| Crystal | Symmetry | Theory | Result |
|---|---|---|---|
| Mg5NiPdO8 | Immm | HSE06 | largest atomic moment 1.68 μB; magnetisation 0.00 T; lead of parallel spins over the best other order -43.5 meV per magnetic atom |
| Mn7C | Cmcm | r2SCAN | magnetic moment 0.00 μB per atom |
| MoIn2O3 | P2_1/c | r2SCAN | volume 16.4 Å³ per atom |
| MoTiC2 | R-3m | PBEsol+DMFT at 600 K with a fixed double counting | magnetic ions' share of the states at the poorer edge of the gap by DMFT, taken as 0 if there is no gap or a wide band sets it 0.00 % |